KPS2 (C2/c) by HSE06+D3 → V/N 27.2 Å³ per atom
Ca3NbON3 (R3m) by r²SCAN+rVV10 → net magnetic moment μ 0.00 Bohr magnetons per atom
LaBN2 (R-3m) by DFT (r2SCAN) (remark: without LO-TO splitting) → highest optical phonon frequency at Γ 1702 cm-1
tricalcium diphosphide (Ca3P2) (P-3m1) by r²SCAN, of the electrons alone, at long wavelengths → refractive index (RI) 2.540, linear birefringence 0.074
Y3H2S3 (I4/mmm) by r²SCAN+rVV10, for the best-conducting or the mean polarisation → lowest plasmon energy ħω_p (highest-conductivity or averaged polarization) 18.23 eV
Rh3Tc (P-3m1) by phonons alone in PBEsol, at 300 K → electron MFP at 300 K 5.5 nm
HgCsSiTe3 (P-1) by DFT (PBEsol) → formation energy from the elements -0.42 eV per atom
gold monoiodide (AuI) (P4_2/ncm) by r²SCAN+D4, averaged at 300 K → average effective mass of holes 0.61 m0
cesium hexafluorovanadate(V) (CsVF6) (R-3) by r²SCAN+rVV10 → volumetric mass density 3.85 g cm⁻³, decomposition energy ΔEd (compound minus competing phases) -151 meV atom⁻¹, energy of cohesion 4.53 eV per atom
WAlBiO6 (P3) by DFT (r2SCAN) → V/N 12.5 Å³ per atom
Ga3Cu4Nb6 (C2/m) by r²SCAN, from the Fermi surface → ⟨ωp⟩ 2.72 eV
AuCu2Li (P4/nmm) by DFT (r2SCAN) → volumetric mass density 10.25 g cm⁻³, energy of cohesion 3.37 eV per atom, total density of states (TDOS) at EF 0.253 per eV per atom